Relaxed structures from a DFT study of an Al vacancy near the interface of Al2O3 on Al0.25Ga0.75N(0001)

They can include metastable forms and reference structures, such as a clean host or a free molecule. Learned potentials proposed many of the starting structures, and made any amorphous part.

A periodic cell (Al70Ga56H4N75O79, charge -1), relaxed in r2SCAN:
284
Lattice="11.4785 0 0 -0.4415 11.47 0 -0.3357 -0.4538 23.5157" pbc="T T T"
N 3.494 0.899 -0.002
N 0.797 10.101 0.045
N 8.718 2.404 0.146
N 2.535 4.019 0.099
N 10.955 4.8 0.123
N 7.848 5.504 0.059
N 0.346 1.683 0.166
N 4.713 6.305 0.202
N 6.924 8.598 0.181
N 3.956 9.338 0.243
N 6.547 0.153 0.261
N 1.738 7.093 0.284
N 10.045 7.851 0.326
N 9.113 10.926 0.328
Al 5.196 1.472 0.698
Ga 2.181 2.185 0.72
Ga 7.345 3.727 0.687
Ga 10.479 3.002 0.754
Ga 4.322 4.471 0.758
Ga 1.231 5.259 0.815
Ga 9.574 6.006 0.814
Ga 6.542 6.771 0.782
Ga 2.571 10.65 0.772
Ga 10.959 11.348 0.806
Al 8.27 0.722 0.878
Al 3.489 7.592 0.857
Ga 0.362 8.37 0.861
Ga 8.668 9.098 0.902
Al 5.665 9.848 0.855
N 5.421 1.477 2.542
N 1.986 2.33 2.606
N 10.492 2.975 2.706
N 7.408 3.754 2.682
N 4.319 4.5 2.718
N 6.524 6.807 2.737
N 3.408 7.552 2.743
N 5.662 9.896 2.743
N 2.491 10.465 2.657
N 8.256 0.674 2.759
N 1.235 5.329 2.764
N 9.612 6.017 2.766
N 0.375 8.298 2.8
N 8.72 9.09 2.819
N 10.941 11.371 2.75
Al 6.49 0.192 3.336
Ga 8.715 2.474 3.347
Ga 5.625 3.178 3.309
Ga 2.557 3.969 3.345
Ga 0.374 1.692 3.359
Ga 10.953 4.745 3.375
Ga 7.832 5.512 3.36
Ga 4.756 6.281 3.354
Al 1.686 7.063 3.382
Ga 10.062 7.807 3.387
Ga 6.945 8.588 3.407
Ga 3.874 9.389 3.364
Ga 0.807 10.131 3.413
Ga 9.167 10.89 3.396
N 6.516 0.176 5.24
N 0.297 1.721 5.317
N 8.773 2.476 5.313
N 5.639 3.215 5.274
N 2.538 3.982 5.299
N 10.923 4.704 5.341
N 7.806 5.545 5.317
N 4.794 6.309 5.316
N 1.661 7.039 5.283
N 10.025 7.835 5.34
N 3.837 9.379 5.314
N 6.983 8.562 5.362
N 0.81 10.117 5.357
N 9.168 10.836 5.353
N 3.381 0.882 5.535
Ga 8.274 0.679 5.919
Ga 5.149 1.424 5.875
Ga 2.092 2.186 5.938
Al 10.495 2.955 5.943
Ga 7.402 3.73 5.91
Ga 4.314 4.496 5.887
Ga 1.221 5.253 5.945
Ga 9.601 6.021 5.919
Al 6.526 6.806 5.91
Ga 3.429 7.577 5.917
Ga 0.338 8.323 5.941
Al 8.728 9.085 5.932
Ga 5.623 9.874 5.917
Al 2.539 10.618 5.945
Ga 11.388 -0.081 5.965
N 4.266 4.491 7.835
N 6.531 6.805 7.802
N 8.749 9.094 7.832
N -0.062 -0.054 7.929
N 8.284 0.703 7.886
N 5.176 1.446 7.869
N 10.489 2.903 7.86
N 7.436 3.699 7.872
N 1.247 5.226 7.931
N 9.614 6.008 7.866
N 3.432 7.613 7.877
N 0.339 8.308 7.894
N 5.581 9.871 7.872
N 2.553 10.568 7.865
N 2.035 2.241 7.953
Ga 5.626 3.231 8.437
Ga 4.756 6.29 8.413
Ga 6.958 8.616 8.44
Ga 6.5 0.191 8.502
Ga 3.389 0.916 8.462
Al 0.324 1.689 8.545
Al 8.743 2.446 8.46
Al 2.567 3.968 8.481
Ga 10.905 4.715 8.501
Ga 7.837 5.519 8.465
Ga 1.675 7.05 8.506
Ga 10.052 7.787 8.507
Al 3.855 9.366 8.483
Ga 0.798 10.086 8.546
Ga 9.191 10.883 8.498
N 8.774 2.464 10.349
N 4.767 6.277 10.338
N 5.602 3.272 10.381
N 2.654 3.983 10.397
N 7.811 5.534 10.419
N 6.937 8.693 10.379
N 3.857 9.408 10.382
N 9.21 10.881 10.45
N 6.461 0.201 10.472
N 3.365 0.886 10.469
N 0.295 1.678 10.501
N 10.874 4.693 10.48
N 1.691 7.028 10.487
N 10.059 7.755 10.458
N 0.843 10.041 10.515
Ga 7.403 3.712 10.915
Ga 1.233 5.198 10.888
Ga 5.116 1.511 11.015
Ga 2.086 2.223 11.048
Al 10.455 2.928 11.045
Al 4.382 4.561 10.987
Ga 6.502 6.861 10.958
Ga 3.493 7.593 10.976
Ga 8.745 9.105 10.999
Al 5.596 9.905 10.992
Ga 8.277 0.682 11.065
Ga 0.337 8.255 11.146
Al 2.552 10.602 11.106
Ga -0.065 -0.184 11.186
Ga 9.538 6.005 11.171
H 8.318 0.694 12.6
O 1.162 4.989 12.722
O 6.598 7.335 12.729
O 5.345 9.902 12.736
O 4.736 2.023 12.848
O 7.34 3.368 12.753
O 4.743 4.764 12.75
O 3.873 7.475 12.782
O 9.065 8.96 12.825
O 10.408 2.975 12.873
O 2.593 10.788 12.909
O 1.873 2.421 12.983
O 9.005 6.106 13.009
O -0.25 10.727 12.995
O 0.233 7.876 13.052
Al 5.693 3.387 13.622
Al 8.157 7.643 13.555
Al 8.764 2.851 13.747
Al 0.521 3.554 13.661
Al 5.322 8.286 13.697
Al 3.989 6.028 13.804
Al 0.836 6.372 13.783
Al 4.172 10.732 13.83
Al 10.573 9.192 13.947
Al 3.321 2.17 13.982
Al 1.142 11.162 14.183
O 8.687 1.282 14.623
O -0.365 5.357 14.599
O 2.405 6.17 14.653
O 5.543 0.401 14.818
O 4.143 3.544 14.842
Al 9.334 5.704 14.797
O 6.965 8.559 14.755
O 5.102 6.769 14.921
O 4.243 9.303 14.866
O 3.094 0.701 15.001
O 0.437 0.81 15.05
O 9.601 7.604 14.986
O 6.683 2.914 15.087
O 9.028 3.951 15.054
O 0.754 9.658 15.122
O 9.475 10.195 15.118
Al 10.167 0.448 15.253
Al 7.042 1.088 15.437
O 0.866 3.358 15.396
O 7.524 5.85 15.521
Al 8.002 9.544 15.844
Al 6.511 7.233 16.011
Al 7.498 4.138 16.182
Al -0.112 4.744 16.327
Al 4.506 0.763 16.358
Al 2.355 6.358 16.421
O 7.264 11.012 16.409
Al 0.556 1.931 16.548
Al 4.352 3.871 16.586
Al 4.03 9.035 16.558
O 2.514 8.107 16.729
O 10.309 1.284 16.775
O 9.747 5.697 16.813
Al 0.992 9.124 16.773
O 0.738 6.148 16.876
Al 9.652 7.48 16.907
O 6.15 1.344 17.039
O 7.988 8.169 16.978
O 3.817 2.278 17.138
O 5.933 4.429 17.23
O 5.314 7.954 17.218
O 3.269 5.123 17.283
O 10.808 8.789 17.295
O 3.953 10.667 17.293
O -0.206 3.411 17.541
O 8.491 3.706 17.663
Al 7.162 0.295 17.934
Al 9.613 2.389 17.947
O 1.503 1.319 17.978
O 1.57 9.814 18.358
O 8.488 1.114 18.646
Al 9.082 5.254 18.551
Al 3.288 2.251 18.83
O 9.727 7.133 18.857
Al 5.069 7.59 18.942
Al 10.272 9.209 18.977
Al 1.52 -0.076 19.093
Al 5.895 4.56 19.06
O 5.9 10.71 19.087
O 2.105 3.6 19.197
Al 2.927 5.23 19.239
O 3.742 8.737 19.246
O 8.675 10.027 19.186
Al 4.082 10.577 19.214
O -0.635 10.925 19.179
Al 0.276 3.376 19.33
O 4.649 5.928 19.286
O 1.689 6.57 19.35
O 3.4 0.533 19.454
O 10.559 2.068 19.477
O 4.792 3.205 19.525
O 10.649 4.858 19.468
Al 1.946 8.374 19.522
Al 9.845 0.396 19.561
O 7.537 5.136 19.566
Al -0.181 6.58 19.688
Al 7.109 9.605 19.717
O 6.501 8.012 19.796
O 0.122 8.433 19.947
O 1.582 -0.338 21.006
O 6.72 2.017 21.189
O 0.543 3.544 21.206
O 3.047 5.049 21.16
O 3.978 10.535 21.175
O 9.286 0.528 21.284
O 2.05 8.595 21.337
O 3.392 2.21 21.397
Al 5.23 2.867 21.427
O 5.795 4.702 21.397
Al 3.177 0.384 21.547
O 8.939 3.775 21.467
Al 7.593 5.056 21.514
O 10.813 6.289 21.451
O 7.233 9.679 21.485
O 8.021 6.851 21.597
O 4.82 7.567 21.58
O 10.011 9.2 21.601
Al 0.473 9.527 21.627
Al 2.237 3.566 21.746
Al 10.594 4.469 21.735
Al 8.33 2.045 21.769
Al 6.624 7.996 21.756
Al 4.465 5.823 21.855
Al 3.669 8.931 21.905
Al 9.63 7.465 22.017
Al 8.742 10.399 22.03
H -0.013 1.192 22.661
H 6.257 -0.353 22.755
H 1.371 6.663 22.779
N 5.243 2.752 23.497

A periodic cell (Al70Ga56H4N75O79, charge -1), relaxed in r2SCAN:
284
Lattice="11.4785 0 0 -0.4415 11.47 0 -0.3357 -0.4538 23.5157" pbc="T T T"
N 3.475 0.825 0.077
N 2.522 3.943 0.128
N 10.942 4.736 0.144
N 7.831 5.438 0.064
N 0.818 10.051 0.137
N 0.336 1.634 0.181
N 8.699 2.348 0.164
N 4.708 6.224 0.195
N 6.914 8.534 0.179
N 6.531 0.094 0.265
N 1.722 7.003 0.267
N 10.022 7.783 0.319
N 3.921 9.286 0.327
N 9.091 10.871 0.33
Ga 7.318 3.661 0.715
Al 5.179 1.404 0.769
Ga 2.167 2.12 0.817
Ga 10.461 2.937 0.778
Ga 4.308 4.389 0.781
Ga 1.221 5.172 0.846
Ga 9.554 5.938 0.82
Ga 6.528 6.705 0.782
Al 3.472 7.49 0.834
Ga 0.344 8.274 0.83
Ga 10.932 11.309 0.799
Al 8.246 0.666 0.892
Ga 8.659 9.041 0.897
Al 5.673 9.794 0.853
Ga 2.575 10.629 0.975
N 5.357 1.369 2.588
N 2.021 2.184 2.687
N 10.456 2.903 2.728
N 7.364 3.688 2.712
N 4.298 4.396 2.743
N 6.509 6.736 2.74
N 3.395 7.404 2.707
N 5.696 9.827 2.731
N 10.9 11.325 2.733
N 8.243 0.608 2.773
N 1.224 5.235 2.791
N 9.585 5.935 2.771
N 0.34 8.164 2.761
N 8.725 9.023 2.814
N 2.505 10.428 2.977
Ga 3.954 9.171 3.244
Al 6.467 0.156 3.326
Ga 0.378 1.651 3.35
Ga 8.687 2.417 3.348
Ga 5.585 3.051 3.324
Ga 4.749 6.161 3.349
Ga 0.651 9.978 3.288
Ga 2.531 3.834 3.359
Ga 10.938 4.667 3.374
Ga 7.81 5.432 3.361
Al 1.669 6.957 3.362
Ga 10.035 7.712 3.373
Ga 6.959 8.513 3.394
Ga 9.137 10.839 3.383
Al 2.531 10.524 4.967
N 3.897 9.262 5.211
N 0.738 10.039 5.249
N 6.488 0.136 5.257
N 0.306 1.668 5.339
N 8.761 2.432 5.328
N 5.582 3.089 5.328
N 7.79 5.483 5.326
N 4.789 6.23 5.319
N 1.664 6.965 5.267
N 10.018 7.778 5.332
N 9.148 10.796 5.346
N 2.541 3.836 5.353
N 10.919 4.655 5.351
N 6.992 8.507 5.352
Ga 8.268 0.641 5.92
Al 10.488 2.914 5.947
Ga 7.376 3.67 5.917
Ga 4.304 4.429 5.909
Ga 1.224 5.181 5.941
Ga 9.593 5.973 5.914
Al 6.52 6.758 5.901
Ga 3.428 7.524 5.878
Ga 0.342 8.272 5.894
Al 8.731 9.044 5.916
Ga 5.633 9.82 5.872
Ga 10.938 11.338 5.92
Ga 5.166 1.313 6.048
Ga 2.041 2.084 6.094
N 3.285 0.412 6.189
N 2.667 10.941 7.638
N 6.538 6.824 7.795
N 3.435 7.694 7.835
N 8.765 9.107 7.819
N 5.626 9.915 7.831
N -0.062 -0.006 7.892
N 8.302 0.722 7.893
N 10.497 2.924 7.872
N 7.457 3.729 7.883
N 4.271 4.53 7.863
N 1.253 5.272 7.932
N 9.634 6.037 7.865
N 0.378 8.377 7.851
N 5.229 1.518 7.977
N 2.029 2.311 8.043
Al 3.884 9.481 8.332
Ga 4.757 6.346 8.401
Ga 6.972 8.634 8.421
Ga 0.83 10.189 8.412
Ga 6.54 0.219 8.537
Al 8.753 2.47 8.469
Ga 5.662 3.31 8.482
Al 2.569 4.041 8.515
Ga 10.914 4.741 8.503
Ga 7.857 5.55 8.462
Ga 1.689 7.103 8.477
Ga 10.083 7.824 8.486
Ga 9.203 10.895 8.482
Ga 3.443 1.099 8.616
Al 0.315 1.723 8.576
N 4.769 6.33 10.326
N 3.844 9.496 10.271
N 8.782 2.5 10.359
N 5.617 3.329 10.42
N 2.662 4.038 10.423
N 7.824 5.575 10.417
N 10.079 7.797 10.439
N 6.939 8.735 10.361
N 0.885 10.107 10.415
N 9.229 10.906 10.434
N 6.486 0.24 10.498
N 3.386 0.958 10.546
N 0.302 1.713 10.522
N 10.884 4.728 10.482
N 1.702 7.079 10.457
Ga 7.422 3.759 10.941
Ga 1.237 5.255 10.891
Ga 6.51 6.902 10.943
Ga 3.499 7.665 10.93
Al 4.389 4.618 11.004
Ga 8.752 9.134 10.987
Al 5.59 9.945 10.966
Ga 8.309 0.712 11.073
Ga 5.159 1.564 11.065
Ga 2.081 2.29 11.094
Al 10.46 2.966 11.06
Ga 0.357 8.311 11.107
Al 2.562 10.651 11.092
Ga -0.044 -0.158 11.157
Ga 9.554 6.046 11.169
H 8.38 0.72 12.606
O 1.161 5.025 12.718
O 6.599 7.367 12.713
O 3.864 7.519 12.746
O 5.305 9.922 12.705
O 7.34 3.39 12.772
O 4.738 4.798 12.767
O 9.066 8.967 12.811
O 4.749 2.047 12.879
O 10.408 3.002 12.882
O 2.582 10.78 12.891
O 1.877 2.465 13.008
O 9.005 6.118 13.004
O 0.234 7.895 13.023
O -0.226 10.712 12.952
Al 8.157 7.655 13.55
Al 5.691 3.417 13.652
Al 0.511 3.603 13.681
Al 5.321 8.316 13.683
Al 8.764 2.856 13.757
Al 3.974 6.078 13.786
Al 0.828 6.4 13.783
Al 4.151 10.755 13.836
Al 10.575 9.194 13.931
Al 3.322 2.186 14.004
Al 1.141 11.151 14.173
O 8.687 1.286 14.631
O -0.362 5.351 14.592
O 2.4 6.196 14.649
O 6.968 8.573 14.747
O 5.555 0.398 14.826
Al 9.329 5.706 14.8
O 4.149 3.551 14.861
O 5.099 6.804 14.896
O 4.241 9.318 14.86
O 3.11 0.677 14.975
O 0.437 0.804 15.034
O 9.597 7.602 14.983
O 6.685 2.914 15.105
O 9.027 3.956 15.061
O 0.743 9.651 15.117
O 9.476 10.196 15.098
Al 10.167 0.447 15.252
O 0.864 3.357 15.406
Al 7.047 1.089 15.454
O 7.506 5.846 15.523
Al 8.011 9.544 15.843
Al 6.504 7.24 16.004
Al 7.494 4.136 16.201
Al -0.122 4.734 16.338
Al 4.518 0.744 16.371
Al 2.349 6.349 16.426
O 7.274 11.007 16.417
Al 0.556 1.918 16.554
Al 4.351 3.859 16.608
Al 4.025 9.025 16.552
O 2.508 8.1 16.716
O 10.314 1.264 16.778
O 9.737 5.686 16.806
Al 0.984 9.111 16.776
O 0.729 6.144 16.872
Al 9.641 7.467 16.921
O 7.979 8.165 16.974
O 6.152 1.328 17.057
O 3.81 2.255 17.133
O 5.3 7.933 17.218
O 5.93 4.41 17.258
O 3.261 5.113 17.287
O 10.796 8.779 17.297
O 3.953 10.648 17.298
O -0.209 3.39 17.544
O 8.496 3.684 17.664
Al 7.159 0.27 17.951
O 1.504 1.284 17.973
Al 9.614 2.364 17.956
O 1.556 9.781 18.37
Al 9.075 5.23 18.562
O 8.492 1.085 18.654
Al 3.273 2.207 18.827
O 9.714 7.103 18.857
Al 5.043 7.558 18.941
Al 10.284 9.195 18.987
Al 1.527 -0.104 19.112
Al 5.881 4.52 19.1
O 5.895 10.676 19.099
O 2.094 3.564 19.186
O 8.678 9.99 19.208
Al 4.072 10.545 19.24
O -0.633 10.908 19.196
Al 0.271 3.355 19.339
Al 2.912 5.19 19.258
O 4.629 5.897 19.312
O 3.724 8.709 19.253
O 1.681 6.537 19.364
O 3.385 0.491 19.452
O 10.56 2.043 19.482
O 4.768 3.158 19.537
O 10.646 4.832 19.457
Al 1.932 8.344 19.548
Al 9.845 0.374 19.578
O 7.534 5.093 19.577
Al -0.191 6.548 19.697
Al 7.105 9.561 19.721
O 6.474 7.973 19.802
O 0.111 8.393 19.955
O 1.574 -0.381 21.043
O 6.714 1.974 21.19
O 0.54 3.512 21.213
O 3.031 4.986 21.174
O 3.953 10.493 21.213
O 9.279 0.49 21.295
O 3.377 2.143 21.432
O 5.787 4.65 21.385
O 2.033 8.55 21.371
Al 5.215 2.801 21.454
O 8.937 3.726 21.477
Al 7.587 5.003 21.525
O 10.798 6.239 21.456
O 7.235 9.623 21.488
Al 3.153 0.327 21.64
O 8.004 6.804 21.595
O 4.789 7.535 21.614
O 10.03 9.163 21.643
Al 0.481 9.495 21.695
Al 8.317 2 21.791
Al 2.226 3.504 21.784
Al 10.588 4.418 21.764
Al 6.604 7.948 21.759
Al 4.454 5.771 21.85
Al 9.613 7.417 22.015
Al 3.638 8.899 21.974
Al 8.736 10.356 22.034
H -0.002 1.169 22.675
H 6.236 -0.39 22.758
H 1.349 6.544 22.762
N 5.229 2.679 23.513

A periodic cell (Al70Ga56H4N75O79, charge +1), relaxed in r2SCAN:
284
Lattice="11.4785 0 0 -0.4415 11.47 0 -0.3357 -0.4538 23.5157" pbc="T T T"
N 0.794 10.115 0.048
N 8.73 2.399 0.147
N 2.531 3.966 0.123
N 10.957 4.795 0.104
N 7.857 5.504 0.064
N 6.556 0.139 0.235
N 0.353 1.661 0.171
N 4.707 6.297 0.202
N 6.913 8.588 0.177
N 1.738 7.08 0.282
N 10.052 7.853 0.325
N 3.929 9.354 0.263
N 9.085 10.912 0.304
Ga 2.243 2.099 0.496
Ga 2.584 10.707 0.569
Al 5.236 1.473 0.681
Ga 10.481 3.005 0.731
Ga 7.356 3.727 0.683
Ga 4.337 4.454 0.726
Ga 1.221 5.243 0.776
Ga 9.581 6.004 0.8
Ga 6.547 6.76 0.762
Al 3.487 7.583 0.826
Ga 0.361 8.371 0.83
Al 5.673 9.853 0.829
Ga 10.896 11.326 0.793
Al 8.261 0.719 0.869
Ga 8.658 9.089 0.882
N 2.387 -0.011 2.393
N 2.053 1.18 2.371
N 5.342 1.449 2.513
N 8.225 0.674 2.75
N 10.563 2.959 2.694
N 7.419 3.754 2.679
N 4.32 4.479 2.698
N 1.236 5.339 2.747
N 6.531 6.793 2.725
N 3.401 7.567 2.73
N 5.669 9.895 2.728
N 10.778 11.326 2.749
N 9.641 6.021 2.76
N 0.418 8.374 2.782
N 8.711 9.064 2.802
Al 6.447 0.244 3.317
Ga 8.713 2.466 3.339
Ga 5.637 3.112 3.295
Ga 0.239 1.588 3.413
Ga 10.944 4.736 3.395
Ga 7.853 5.496 3.36
Ga 4.807 6.255 3.357
Al 1.665 7.109 3.39
Ga 10.068 7.811 3.385
Ga 6.982 8.555 3.413
Ga 9.051 10.866 3.421
Ga 2.636 4.308 3.481
Ga 4.12 9.157 3.477
Ga 0.651 10.176 3.459
N 6.503 0.183 5.227
N 0.29 1.712 5.322
N 8.777 2.475 5.299
N 5.639 3.209 5.261
N 2.527 3.982 5.313
N 10.919 4.703 5.343
N 7.805 5.548 5.309
N 4.782 6.307 5.304
N 1.651 7.035 5.274
N 10.028 7.84 5.33
N 3.823 9.378 5.307
N 3.369 0.883 5.427
N 6.971 8.56 5.356
N 0.804 10.128 5.355
N 9.143 10.83 5.365
Ga 8.253 0.687 5.933
Ga 5.108 1.415 5.874
Ga 7.4 3.724 5.911
Ga 4.347 4.479 5.921
Ga 9.592 6.025 5.931
Al 6.525 6.801 5.922
Ga 5.646 9.903 5.946
Ga 11.355 -0.086 6.004
Ga 2.108 2.14 5.954
Al 10.485 2.956 5.961
Ga 1.188 5.26 5.992
Ga 3.408 7.555 5.955
Ga 0.331 8.325 5.963
Al 8.721 9.081 5.952
Al 2.534 10.668 5.951
N 4.262 4.489 7.84
N 6.525 6.802 7.8
N 8.744 9.089 7.838
N -0.069 -0.055 7.94
N 8.277 0.703 7.889
N 5.169 1.447 7.864
N 2.029 2.243 7.946
N 10.486 2.902 7.863
N 7.434 3.698 7.865
N 1.243 5.228 7.939
N 9.612 6.009 7.866
N 3.427 7.612 7.881
N 0.337 8.309 7.896
N 5.575 9.871 7.874
N 2.55 10.568 7.855
Ga 4.756 6.289 8.433
Ga 6.491 0.201 8.517
Ga 3.389 0.918 8.477
Al 8.738 2.445 8.473
Ga 5.628 3.22 8.451
Al 2.563 3.963 8.499
Ga 10.894 4.713 8.523
Ga 7.833 5.515 8.475
Ga 1.669 7.053 8.533
Ga 10.047 7.787 8.525
Ga 6.954 8.612 8.457
Al 3.847 9.371 8.497
Ga 9.178 10.882 8.518
Al 0.322 1.691 8.563
Ga 0.801 10.088 8.565
N 4.764 6.276 10.344
N 8.772 2.464 10.355
N 5.603 3.272 10.385
N 2.652 3.982 10.403
N 7.81 5.532 10.42
N 6.935 8.691 10.383
N 3.854 9.407 10.385
N 6.457 0.201 10.476
N 3.362 0.887 10.471
N 0.294 1.679 10.507
N 10.873 4.693 10.486
N 1.688 7.028 10.495
N 10.058 7.756 10.464
N 0.842 10.042 10.521
N 9.206 10.88 10.458
Ga 7.403 3.712 10.928
Ga 1.232 5.196 10.904
Ga 5.114 1.511 11.028
Al 4.382 4.559 10.998
Ga 6.502 6.857 10.97
Ga 3.492 7.594 10.992
Ga 8.742 9.105 11.013
Al 5.596 9.903 10.999
Ga 8.272 0.682 11.079
Ga 2.083 2.222 11.065
Al 10.453 2.926 11.058
Al 2.55 10.604 11.117
Ga -0.069 -0.183 11.199
Ga 9.537 6.005 11.182
Ga 0.334 8.257 11.162
H 8.311 0.689 12.612
O 1.161 4.989 12.731
O 6.603 7.331 12.734
O 5.35 9.895 12.737
O 7.344 3.368 12.76
O 4.749 4.766 12.752
O 3.873 7.468 12.789
O 9.069 8.959 12.832
O 4.735 2.029 12.851
O 10.409 2.977 12.881
O 2.598 10.794 12.915
O 1.871 2.421 12.99
O 9.008 6.103 13.01
O -0.246 10.732 12.999
O 0.234 7.878 13.057
Al 5.696 3.39 13.628
Al 8.161 7.641 13.564
Al 0.52 3.555 13.673
Al 5.325 8.279 13.7
Al 8.767 2.85 13.757
Al 3.989 6.02 13.813
Al 0.838 6.374 13.79
Al 4.179 10.726 13.827
Al 3.321 2.174 13.988
Al 10.578 9.198 13.954
Al 1.146 11.168 14.191
O 8.691 1.281 14.63
O -0.361 5.362 14.612
O 2.404 6.166 14.663
O 5.543 0.4 14.815
O 4.142 3.554 14.842
Al 9.338 5.699 14.794
O 6.968 8.554 14.76
O 5.105 6.763 14.925
O 4.242 9.296 14.859
O 3.091 0.709 15.011
O 9.601 7.597 14.991
O 0.439 0.808 15.063
O 6.686 2.915 15.092
O 9.038 3.948 15.065
O 0.758 9.658 15.12
O 9.481 10.191 15.127
Al 10.168 0.446 15.265
Al 7.043 1.087 15.435
O 0.864 3.359 15.408
O 7.535 5.85 15.521
Al 8.003 9.544 15.845
Al 6.515 7.227 16.009
Al 7.505 4.139 16.182
Al -0.113 4.742 16.336
Al 4.506 0.762 16.35
Al 2.352 6.35 16.428
O 7.269 11.014 16.407
Al 4.031 9.024 16.544
Al 0.557 1.932 16.553
Al 4.356 3.875 16.582
O 2.515 8.099 16.737
O 10.314 1.28 16.79
O 9.749 5.694 16.833
Al 0.998 9.12 16.766
O 0.743 6.133 16.907
Al 9.651 7.476 16.899
O 6.145 1.341 17.039
O 7.992 8.174 16.991
O 3.819 2.283 17.136
O 5.935 4.444 17.222
O 5.316 7.949 17.215
O 3.274 5.124 17.301
O 10.819 8.773 17.294
O 3.95 10.657 17.283
O -0.209 3.415 17.557
O 8.485 3.704 17.675
Al 7.163 0.293 17.927
O 1.513 1.341 18.002
Al 9.607 2.385 17.954
O 1.578 9.817 18.355
Al 9.085 5.25 18.557
O 8.483 1.107 18.655
Al 3.291 2.256 18.821
O 9.736 7.13 18.877
Al 5.068 7.575 18.926
Al 5.903 4.56 19.038
Al 10.273 9.198 18.961
Al 1.51 -0.08 19.078
O 5.908 10.686 19.062
O 2.111 3.604 19.23
Al 2.925 5.236 19.231
O 8.684 10.015 19.212
Al 4.097 10.555 19.175
O -0.636 10.917 19.169
Al 0.28 3.355 19.33
O 4.648 5.922 19.317
O 3.743 8.717 19.253
O 1.689 6.572 19.366
O 3.43 0.533 19.456
O 10.554 2.061 19.486
O 4.81 3.208 19.521
O 10.643 4.841 19.52
Al 1.95 8.373 19.513
Al 9.845 0.388 19.555
O 7.535 5.137 19.572
Al -0.172 6.579 19.689
Al 7.107 9.582 19.695
O 6.491 7.989 19.802
O 0.126 8.444 19.951
O 1.597 -0.338 20.983
O 4.014 10.511 21.137
O 6.719 1.996 21.198
O 0.541 3.512 21.224
O 3.031 5.062 21.186
O 9.297 0.526 21.288
O 2.047 8.599 21.349
Al 3.233 0.388 21.422
O 3.404 2.231 21.369
Al 5.242 2.873 21.401
O 5.801 4.701 21.419
O 8.931 3.77 21.472
Al 7.595 5.054 21.499
O 10.837 6.299 21.464
O 7.223 9.667 21.472
O 8.028 6.848 21.605
O 4.818 7.567 21.613
O 10.022 9.202 21.62
Al 0.462 9.529 21.581
Al 2.239 3.562 21.706
Al 10.589 4.471 21.679
Al 6.625 7.987 21.737
Al 8.333 2.037 21.756
Al 4.469 5.82 21.837
Al 3.677 8.93 21.871
Al 9.637 7.463 22.006
Al 8.728 10.39 21.999
H 6.274 -0.375 22.729
H -0.051 1.171 22.665
H 1.368 6.653 22.775
N 3.24 0.443 23.358
N 5.257 2.757 23.489
